First-principles data

Compound, Symmetry, System, Functional, Formation energy [eV]
SrCuMnSe₃, "P2₁/m, monoclinic", "neutral antisite manganese on the copper sublattice, 24-atom cell, from the pure elements", r2SCAN, -1.1